{"compound": "Sr5La2O4F8", "space_group": "P-1", "system": "no spin", "method": "r2SCAN+rVV10", "calculated density [g/cm^3]": 4.63, "E_coh [eV per atom]": 5.85}
{"compound": "NiAs-type scandium monotelluride", "method": "r²SCAN", "calculated density [g/cm^3]": 5.58, "E_compound − E_competing phases [meV/atom]": -12, "E_coh [eV per atom]": 4.49, "total DOS at the Fermi energy [per eV per atom]": 0.69, "experiment": "density = 5.65 g/cm³ (hexagonal, 298 K)"}